{"compound": "PbYCuSe3", "space_group": "Cmcm, #63", "method": "r2SCAN, averaged at 300 K", "average hole effective mass [m_e]": 1.05}
{"compound": "Rb2HgCdBr6", "space_group": "Fm-3m", "method": "r2SCAN+rVV10, averaged at 300 K", "average hole effective mass [m_e]": 0.59}
{"compound": "Rb4V2O7", "space_group": "P-3m1, #164", "method": "r2SCAN, averaged at 300 K", "average hole effective mass [m_e]": 3.75}
{"compound": "Zn2BeTe3", "space_group": "Imm2", "method": "r2SCAN, averaged at 300 K", "average hole effective mass [m_e]": 0.426}
{"compound": "RbPb2Nb3O10", "space_group": "Pc, #7", "method": "r2SCAN, averaged at 300 K", "average hole effective mass [m_e]": 0.90}
{"compound": "TaNbO4Cl2", "space_group": "P21/m, #11", "method": "r2SCAN+rVV10, averaged at 300 K", "average hole effective mass [m_e]": 2.54}
{"compound": "chernovite-(Y) (YAsO4)", "method": "a calculation of effective masses (r2SCAN on HSE06's structure, without spin-orbit coupling)", "average hole effective mass [m_e]": 3.27, "electron effective mass for density of states calculations [m_e]": 0.49, "m*_e along the lightest axis [m_e]": 0.47, "electron effective mass in the heaviest direction [m_e]": 0.51, "interband spacing to the next-higher band at the electron band edge [eV]": 2.00, "hole density-of-states effective mass [m_e]": 5.19}
{"compound": "marshite (CuI)", "experiment": "hole mass = 1.4 m_e (γ), electron mass = 0.33 m_e (from emission band temperature shift, exciton-electron collision emission)", "method": "a calculation of effective masses (r2SCAN on HSE06's structure, without spin-orbit coupling)", "average hole effective mass [m_e]": 0.90, "electron effective mass for density of states calculations [m_e]": 0.19, "m*_e along the lightest axis [m_e]": 0.20, "electron effective mass in the heaviest direction [m_e]": 0.20, "interband spacing to the next-higher band at the electron band edge [eV]": 3.72, "hole density-of-states effective mass [m_e]": 2.41}
{"compound": "GaGeP", "space_group": "Pmn21", "method": "r2SCAN, averaged at 300 K", "average hole effective mass [m_e]": 0.23}
{"compound": "CdI2-type MgI2", "method": "r2SCAN, averaged at 300 K", "average hole effective mass [m_e]": 1.16}
{"compound": "Mg2ZnTeO6", "space_group": "P1, #1", "method": "a calculation of effective masses (r2SCAN on PBE0's structure, without spin-orbit coupling)", "average hole effective mass [m_e]": 4.29, "hole effective mass in the lightest direction [m_e]": 2.56, "effective hole mass m_h* along the direction of largest mass [m_e]": 6.88, "hole density-of-states effective mass [m_e]": 8.22, "VB1–VB2 splitting at the VBM [eV]": 0.22, "minimum splitting between the top two valence bands near the VBM [eV]": 0.06}
{"compound": "Cs2AgRhCl6", "space_group": "Fm-3m, #225", "method": "r2SCAN+rVV10, averaged at 300 K", "average hole effective mass [m_e]": 4.92}
{"compound": "CaSnN2", "space_group": "R-3m, #166", "method": "a calculation of effective masses (r2SCAN on HSE06's structure, without spin-orbit coupling)", "average hole effective mass [m_e]": 0.78, "electron effective mass for density of states calculations [m_e]": 0.21, "m*_e along the lightest axis [m_e]": 0.21, "electron effective mass in the heaviest direction [m_e]": 0.23, "interband spacing to the next-higher band at the electron band edge [eV]": 2.30, "hole density-of-states effective mass (r2SCAN) [m_e]": 4.04}
{"compound": "PdZr2Se4", "space_group": "Pm, #6", "method": "r2SCAN, averaged at 300 K", "average hole effective mass [m_e]": 0.55}
{"compound": "InGa5B2O12", "space_group": "P21/m, #11", "method": "r2SCAN, averaged at 300 K", "average hole effective mass [m_e]": 5.01}
{"compound": "K3TlF4", "space_group": "Fmm2, #42", "method": "r2SCAN, averaged at 300 K", "average hole effective mass [m_e]": 0.85}
{"compound": "InGaO3 II", "method": "a calculation of effective masses (r2SCAN on HSE06's structure, without spin-orbit coupling)", "average hole effective mass [m_e]": 2.64, "electron effective mass for density of states calculations [m_e]": 0.23, "m*_e along the lightest axis [m_e]": 0.22, "electron effective mass in the heaviest direction [m_e]": 0.23, "interband spacing to the next-higher band at the electron band edge [eV]": 2.34, "hole density-of-states effective mass [m_e]": 7.90}
{"compound": "Hg2As3Br", "space_group": "C2/c", "method": "r2SCAN+rVV10, averaged at 300 K", "average hole effective mass [m_e]": 0.71}
{"compound": "SiSbH", "space_group": "Cmc21, #36", "method": "a calculation of effective masses (r2SCAN on HSE06+D3's structure, without spin-orbit coupling)", "average hole effective mass [m_e]": 0.41, "electron effective mass for density of states calculations [m_e]": 0.32, "m*_e along the lightest axis [m_e]": 0.17, "electron effective mass in the heaviest direction [m_e]": 0.67, "interband spacing to the next-higher band at the electron band edge [eV]": 1.58, "hole density-of-states effective mass [m_e]": 1.20}
{"compound": "LiAlAs2O7", "space_group": "C2, #5", "method": "a calculation of effective masses (r2SCAN on HSE06's structure, without spin-orbit coupling)", "average hole effective mass [m_e]": 3.32, "electron effective mass for density of states calculations [m_e]": 0.47, "m*_e along the lightest axis [m_e]": 0.42, "electron effective mass in the heaviest direction [m_e]": 0.54, "interband spacing to the next-higher band at the electron band edge [eV]": 3.08, "hole density-of-states effective mass [m_e]": 5.34}
{"compound": "KInS2", "space_group": "R-3m", "method": "a calculation of effective masses (r2SCAN on HSE06's structure, without spin-orbit coupling)", "average hole effective mass [m_e]": 0.91, "electron effective mass for density of states calculations [m_e]": 0.28, "m*_e along the lightest axis [m_e]": 0.25, "electron effective mass in the heaviest direction [m_e]": 0.35, "interband spacing to the next-higher band at the electron band edge [eV]": 2.05, "hole density-of-states effective mass [m_e]": 5.76}
{"compound": "BiBr2Cl", "space_group": "Pnma, #62", "method": "r2SCAN+rVV10, averaged at 300 K", "average hole effective mass [m_e]": 2.46}
{"compound": "Mg3ZnO4", "space_group": "I4/mmm", "method": "r2SCAN, averaged at 300 K", "average hole effective mass [m_e]": 0.86}
{"compound": "CsRbPb2Br6", "space_group": "I-42m, #121", "method": "r2SCAN+rVV10, averaged at 300 K", "average hole effective mass [m_e]": 0.28}